r2SCAN+rVV10 predicts that ordered YTe$_{0.2}$Se$_{0.8}$ (C2/m) has an equilibrium crystal shape (ECS) elongation of 1.01, a flatness of the crystal's equilibrium form of 1.02, an average surface energy γ$_{avg}$ of the Wulff particle of 0.741 J/m^2 and an energy of formation for a particle 5 nanometres in size of -1.770 eV/atom.

r2SCAN+rVV10 gives Sr$_{2}$Mg$_{2}$P$_{3}$ (C2/m) an equilibrium crystal shape (ECS) elongation of 1.01, a flatness of the crystal's equilibrium form of 1.107, a largest {hkl} Wulff area fraction of 30 %, an average surface energy γ$_{avg}$ of the Wulff particle of 0.85 J/m^2, an energy of formation for a particle 5 nanometres in size of -0.990 eV/atom and an equilibrium morphology sphericity of 0.90.

r²SCAN predicts that ilmenite-type ZnGeO3 (R-3) has an equilibrium crystal shape (ECS) elongation of 1, a flatness of the crystal's equilibrium form of 1.94, a largest {hkl} Wulff area fraction of 35 %, an average surface energy γ$_{avg}$ of the Wulff particle of 0.986 J/m^2, an energy of formation for a particle 5 nanometres in size of -1.672 eV/atom and an equilibrium morphology sphericity of 0.86.

r²SCAN predicts that double perovskite Ca$_{3}$ReO$_{6}$ has an equilibrium crystal shape (ECS) elongation of 1.07, a flatness of the crystal's equilibrium form of 1.021, a largest {hkl} Wulff area fraction of 19 %, an average surface energy γ$_{avg}$ of the Wulff particle of 1.10 J/m^2, an energy of formation for a particle 5 nanometres in size of -2.643 eV/atom and an equilibrium morphology sphericity of 0.95.

r2SCAN+rVV10 predicts that LaCuOTe (P4/nmm) has an equilibrium crystal shape (ECS) elongation of 1, a flatness of the crystal's equilibrium form of 1.24, a largest {hkl} Wulff area fraction of 92 %, an average surface energy γ$_{avg}$ of the Wulff particle of 0.66 J/m^2, an energy of formation for a particle 5 nanometres in size of -1.995 eV/atom and an equilibrium morphology sphericity of 0.86.

r2SCAN+rVV10 gives Cr$_{8}$Ru (I4/mmm) an equilibrium crystal shape (ECS) elongation of 1.02, a flatness of the crystal's equilibrium form of 1, an average surface energy γ$_{avg}$ of the Wulff particle of 2.89 J/m^2 and an energy of formation for a particle 5 nanometres in size of 0.340 eV/atom.

r²SCAN gives strontium hafnium oxide (Pnma) an equilibrium crystal shape (ECS) elongation of 1.01, a flatness of the crystal's equilibrium form of 1.01, a largest {hkl} Wulff area fraction of 38 %, an average surface energy γ$_{avg}$ of the Wulff particle of 1.39 J/m^2, an energy of formation for a particle 5 nanometres in size of -3.500 eV/atom and an equilibrium morphology sphericity of 0.94.

r2SCAN+rVV10 predicts that MgBe$_{2}$Te$_{3}$ (Cc) has an equilibrium crystal shape (ECS) elongation of 1.05, a largest {hkl} Wulff area fraction of 34 % and an equilibrium morphology sphericity of 0.904.

r2SCAN+rVV10 gives Au$_{7}$Zn (Fm$\bar{3}$m) an equilibrium crystal shape (ECS) elongation of 1, a flatness of the crystal's equilibrium form of 1, an average surface energy γ$_{avg}$ of the Wulff particle of 1.269 J/m^2, an energy of formation for a particle 5 nanometres in size of 0.112 eV/atom and an equilibrium morphology sphericity of 0.97.

r²SCAN predicts that UMn$_{2}$Ge$_{2}$ (I4/mmm) has an equilibrium crystal shape (ECS) elongation of 1 and a contribution of {001} to the surface area of the equilibrium crystal shape (ECS) of 1.6 %.

r²SCAN gives Ba$_{3}$Cu$_{2}$O$_{6}$ (I4/mmm) an equilibrium crystal shape (ECS) elongation of 1, a flatness of the crystal's equilibrium form of 1.56, a largest {hkl} Wulff area fraction of 40 %, an average surface energy γ$_{avg}$ of the Wulff particle of 0.58 J/m^2, an energy of formation for a particle 5 nanometres in size of -1.810 eV/atom and an equilibrium morphology sphericity of 0.89.

r2SCAN+rVV10 predicts that CeMgPd (P$\bar{6}$2m) (remark: with most of the surface rearranged) has an equilibrium crystal shape (ECS) elongation of 1, a flatness of the crystal's equilibrium form of 1.08, an average surface energy γ$_{avg}$ of the Wulff particle of 1.167 J/m^2 and an energy of formation for a particle 5 nanometres in size of -0.343 eV/atom.

r²SCAN gives GdCo$_{2}$ (Fd$\bar{3}$m) an equilibrium crystal shape (ECS) elongation of 1, a flatness of the crystal's equilibrium form of 1, a largest {hkl} Wulff area fraction of 41 %, an average surface energy γ$_{avg}$ of the Wulff particle of 1.408 J/m^2, an energy of formation for a particle 5 nanometres in size of 0.087 eV/atom and an equilibrium morphology sphericity of 0.97.

r2SCAN+rVV10 predicts that CaHfSb2 (R-3m) has an equilibrium crystal shape (ECS) elongation of 1.06, a flatness of the crystal's equilibrium form of 1, a largest {hkl} Wulff area fraction of 99 %, an average surface energy γ$_{avg}$ of the Wulff particle of 0.68 J/m^2, an energy of formation for a particle 5 nanometres in size of -0.737 eV/atom and an equilibrium morphology sphericity of 0.81.

r²SCAN predicts that K2ThO3 (C2/c) has an equilibrium crystal shape (ECS) elongation of 1.001, a flatness of the crystal's equilibrium form of 1.14, a largest {hkl} Wulff area fraction of 58 %, an average surface energy γ$_{avg}$ of the Wulff particle of 0.56 J/m^2, an energy of formation for a particle 5 nanometres in size of -2.719 eV/atom and an equilibrium morphology sphericity of 0.84.

r²SCAN predicts that Zn$_{3}$Al$_{24}$O$_{40}$ (Cm) has an equilibrium crystal shape (ECS) elongation of 1.05, a flatness of the crystal's equilibrium form of 1.5, a largest {hkl} Wulff area fraction of 39 %, an average surface energy γ$_{avg}$ of the Wulff particle of 1.305 J/m^2 and an energy of formation for a particle 5 nanometres in size of -2.946 eV/atom.